Simulation summary

According to DFT (PBEsol), hexagonal CoPd5 (No. 189) has a density of states within about 0.2 eV of the Fermi level of 1.373 states/eV per atom, a spin polarisation near the Fermi level of -71.65 %, a shear modulus (Hill average) of 59.06 GPa, a Young's modulus (Hill average) of 161.6 GPa, an elastic constant C11 of 303.6 GPa and an elastic constant C12 of 162.6 GPa.

At the optB88-vdW level, tetragonal dinickel boride (No. 140) (at a pressure of 8 GPa) shows a density of states within about 0.2 eV of the Fermi level of 0.592 states/eV per atom.

At the DFT (r2SCAN) level, tetragonal Cu3MoTi4 (No. 99) shows a density of states within about 0.2 eV of the Fermi level of 0.806 states/eV per atom.

At the optB86b-vdW level, YFe2Zn (R3m) shows a density of states within about 0.2 eV of the Fermi level of 0.776 states/eV per atom, a mean Fermi velocity of 2.257 10⁵ m/s, a spin polarisation near the Fermi level of -5.34 % and a largest spin moment on one atom of 1.388 μB.